DFT results

## unsaturated As bond with As, Ga and In back-bonds, one each, near the interface of Al2O3 on As-terminated In0.5Ga0.5As(001), 1.4 Å into the In0.5Ga0.5As from interface 2, the lower As-terminated (001) face of In0.5Ga0.5As against Al2O3, total charge 0, reaction: As-H + H2O → As-OH + H2
r2SCAN+rVV10 results
remark: one path at one site in one model; an end point may not be fully relaxed; may include a change elsewhere in the stack; not checked against measurements
relative energy of the final state (zero = neutral passivated site alone + H2O gas): 0.21 eV